DFT results

formula	symmetry	functional	shortest Ag–Cl bond length [Å]	shortest Cd–Cl bond length [Å]
Ag2Cd3Cl8	C2/m	r2SCAN+rVV10	2.51	2.59